Compound  Method  Remark  Result
non-crystalline Fe0.5Co0.38B0.12  DFT-r2SCAN  a learned potential made the glass  harmonic lattice specific heat C_V at 500 K 0.461 J/(g K); harmonic lattice specific heat C_V at 600 K 0.468 J/(g K)
non-crystalline Ni–Pd (80 at.% Ni and 20 at.% Pd)  DFT-r2SCAN  a learned potential made the glass  harmonic lattice specific heat C_V at 500 K 0.356 J/(g K); harmonic lattice specific heat C_V at 600 K 0.359 J/(g K)
glassy hafnium aluminum lanthanum oxynitride (Al/(Hf+Al+La) = 0.25, La/(Hf+Al+La) = 0.25, N/(N+O) = 0.11)  r2SCAN+rVV10  a learned potential made the glass  harmonic lattice specific heat C_V at 100 K 0.136 J/(g K); harmonic lattice specific heat C_V at 150 K 0.200 J/(g K); harmonic lattice specific heat C_V at 200 K 0.251 J/(g K); harmonic lattice specific heat C_V at 250 K 0.290 J/(g K); harmonic lattice specific heat C_V at 300 K 0.318 J/(g K); harmonic lattice specific heat C_V at 400 K 0.355 J/(g K)
amorphous In91Hf9 oxide  r2SCAN+rVV10  a learned potential made the glass  harmonic lattice specific heat C_V at 500 K 0.399 J/(g K); harmonic lattice specific heat C_V at 600 K 0.410 J/(g K)
glassy Ge0.13Sb0.05Se0.82  r2SCAN+rVV10  a learned potential made the glass  harmonic lattice specific heat C_V at 500 K 0.305 J/(g K); harmonic lattice specific heat C_V at 600 K 0.307 J/(g K)
glassy silicon calcium oxynitride (Ca/(Si+Ca) = 0.06, N/(N+O) = 0.27)  r2SCAN+rVV10  a learned potential made the glass; the cells have voids  harmonic lattice specific heat C_V at 100 K 0.233 J/(g K); harmonic lattice specific heat C_V at 150 K 0.383 J/(g K); harmonic lattice specific heat C_V at 200 K 0.513 J/(g K); harmonic lattice specific heat C_V at 250 K 0.624 J/(g K); harmonic lattice specific heat C_V at 300 K 0.718 J/(g K); harmonic lattice specific heat C_V at 400 K 0.861 J/(g K)
amorphous In55Si25Al13Zn7 oxide  r2SCAN+rVV10  a learned potential made the glass  harmonic lattice specific heat C_V at 100 K 0.190 J/(g K); harmonic lattice specific heat C_V at 150 K 0.279 J/(g K); harmonic lattice specific heat C_V at 200 K 0.349 J/(g K); harmonic lattice specific heat C_V at 250 K 0.404 J/(g K); harmonic lattice specific heat C_V at 300 K 0.446 J/(g K); harmonic lattice specific heat C_V at 400 K 0.504 J/(g K)
glassy Zn0.66Si0.26W0.08O1.42  r2SCAN+rVV10  a learned potential made the glass  harmonic lattice specific heat C_V at 500 K 0.594 J/(g K); harmonic lattice specific heat C_V at 600 K 0.618 J/(g K)